First-principles data

MACE-MPA-0 (machine-learned potential) gives a nickel-on-phosphorus substitution (NiP) (site 3 of 4) in beta-zinc diphosphide (space group P2$_1$/c, no. 14) (1 in 16) an energy of substitution of 1.7 eV.

PET-OMat-S (machine-learned potential) gives a tin-on-germanium substitution (SnGe) (site 2 of 3) in BaSrGe$_3$ (space group C2/c, no. 15) (1 in 18) an energy of substitution of 0.1 eV.

r2SCAN gives an antimony-on-tellurium substitution (SbTe) in CaGeTe$_2$ (space group R-3m, no. 166) (1 in 14) an energy of substitution of 1.6 eV.

PBEsol predicts that a silver-on-titanium substitution (AgTi) (8-fold site) in hexagonal pentatitanium trisilicide (1 in 30) has an energy of substitution of 2.4 eV.

HSE06 predicts that a phosphorus-on-tellurium substitution (PTe) in PbTe$_2$ (space group I4/mcm, no. 140) (1 in 16) (remark: doubtful: it includes the strain energy of another functional's geometry) has an energy of substitution of 1.1 eV.

PBEsol gives a titanium-on-manganese substitution (TiMn) in MnNiF$_6$ (space group R-3, no. 148) (1 in 4) an energy of substitution of -5.3 eV.

r2SCAN gives an arsenic-on-germanium substitution (AsGe) (site 2 of 8) in ordered Sn$_{0.25}$Si$_{0.25}$Ge$_{0.5}$ (space group P3m1, no. 156) (1 in 24) an energy of substitution of 0.3 eV.

HSE06 predicts that a zinc-on-magnesium substitution (ZnMg) in Sr$_2$MgAg (space group P4/mmm, no. 123) (1 in 8) (remark: doubtful: it includes the strain energy of another functional's geometry) has an energy of substitution of -0.1 eV.

HSE06 predicts that Cd substituting for Zn in ZnIn3AsTe4 (space group P1) (1 in 4) (remark: doubtful: it includes the strain energy of another functional's geometry) has an energy of substitution of 0.1 eV.

LDA gives an indium-on-hafnium substitution (InHf) in a sheet of HfSHBr (1 in 9) (remark: doubtful: it includes the strain energy of another functional's geometry) an energy of substitution of 5.1 eV.

vdW-DF2 predicts that a niobium-on-scandium substitution (NbSc) (site 1 of 3) in Sc$_7$P$_3$ (space group P6$_3$mc, no. 186) (1 in 28) (remark: doubtful: it includes the strain energy of another functional's geometry) has an energy of substitution of 0.3 eV.

r2SCAN gives Sb substituting for In in zinc-blende InP (space group F-43m) (1 in 16) an energy of substitution of 2.4 eV.

PBEsol gives a gold-on-platinum substitution (AuPt) in BaMgPt$_2$Zn (space group I-4m2, no. 119) (1 in 10) an energy of substitution of 0.3 eV.

r2SCAN+D3(BJ)+SOC gives an aluminum-on-mercury substitution (AlHg) (site 1 of 3) in Hg$_3$Zn$_4$Te$_7$ (space group P1, no. 1) (1 in 6) (remark: doubtful: it includes the strain energy of another functional's geometry) an energy of substitution of 0.3 eV.

HSE06 gives a barium-on-potassium substitution (BaK) (12-fold site) in K$_8$Na$_3$Tl$_{13}$ (space group R-3m, no. 166) (1 in 8) (remark: doubtful: it includes the strain energy of another functional's geometry) an energy of substitution of -0.6 eV.

r2SCAN+SOC predicts that a bismuth-on-germanium substitution (BiGe) (site 1 of 2) in Pd$_2$Ge (space group P31m, no. 157) (1 in 9) (remark: doubtful: it includes the strain energy of another functional's geometry) has an energy of substitution of 2.0 eV.

PBEsol predicts that a carbon-on-oxygen substitution (CO) (next to 2 Zr) in K2NiF4-type Ba$_2$ZrO$_4$ (1 in 20) has an energy of substitution of 9.2 eV.

HSE06 gives a copper-on-gold substitution (CuAu) in Mg$_2$YAu$_2$ (space group I4/mmm, no. 139) (1 in 10) an energy of substitution of 1.2 eV.

r2SCAN predicts that a scandium-on-zirconium substitution (ScZr) in ZrPd$_6$In (space group P4/mmm, no. 123) (1 in 4) has an energy of substitution of 0.2 eV.

r2SCAN gives a tungsten-on-vanadium substitution (W$_{V}$) (site 2 of 4) in V$_3$S$_5$ (space group P-1, no. 2) (1 in 12) (remark: doubtful: it includes the strain energy of another functional's geometry) an energy of substitution of 1.2 eV.

BEEF-vdW gives a hafnium-on-zirconium substitution (HfZr) (8-fold site) in Zr$_4$MnRh$_3$ (space group P4/mmm, no. 123) (1 in 16) (remark: doubtful: it includes the strain energy of another functional's geometry) an energy of substitution of -0.2 eV.

PBEsol predicts that a vanadium-on-molybdenum substitution in TaWMo$_2$Co$_{12}$ (space group P-6m2, no. 187) (1 in 6) has an energy of substitution of -0.4 eV.

PBEsol gives a lutetium-on-lanthanum substitution (LuLa) in LaCN$_2$F (space group Cmcm, no. 63) (1 in 6) an energy of substitution of 0.7 eV.

PBEsol predicts that a hafnium-on-tantalum substitution (HfTa) in Ta$_2$Nb$_2$MoP$_5$ (space group P-6m2, no. 187) (1 in 6) has an energy of substitution of -0.4 eV.

PET-OMat-S (machine-learned potential) predicts that a tin-on-silicon substitution (SnSi) in Mn5Si3-type Zr$_5$Si$_3$ (1 in 12) has an energy of substitution of 0.9 eV.

HSE06 gives a bismuth-on-arsenic substitution (BiAs) (8-fold site) in tungsten diarsenide (space group C2/m, no. 12) (1 in 24) (remark: doubtful: it includes the strain energy of another functional's geometry) an energy of substitution of 1.8 eV.

r2SCAN gives Zn substituting for Cu in NiCuAl2 (space group Fm-3m) (1 in 8) an energy of substitution of 0.9 eV.

HSE06 gives a lead-on-scandium substitution (PbSc) (site 2 of 2) in Y$_2$Sc$_2$GaN$_5$ (space group R3m, no. 160) (1 in 6) (remark: doubtful: it includes the strain energy of another functional's geometry) an energy of substitution of 7.5 eV.

TPSS predicts that In substituting for Sn (next to 3 Ge and 1 Sn) in Sn3Ge5Si4 (space group Cm) (1 in 9) (remark: doubtful: it includes the strain energy of another functional's geometry) has an energy of substitution of 0.5 eV.

MACE-MPA-0 (machine-learned potential) gives a gallium-on-tin substitution (GaSn) in Chevrel-phase Mo$_6$SnSe$_8$ (1 in 4) an energy of substitution of 0.1 eV.

HSE06+D3(BJ) predicts that a phosphorus-on-sulfur substitution (PS) (next to 3 Ca and 3 Sb) in Ca$_3$Sb$_2$S$_4$Te$_2$ (space group R-3m, no. 166) (1 in 16) (remark: doubtful: the run may have ended in a false, metastable or unconverged electronic or spin state) has an energy of substitution of 2.2 eV.

r2SCAN gives hafnium at a substitutional site (HfNi) in nickel (1 in 27) (remark: doubtful) an energy of substitution of -0.8 eV.